First-principles data

Mn<sub>2</sub>GeIrO<sub>6</sub> [R3] by r²SCAN+U → heat of formation -1.67 eV per atom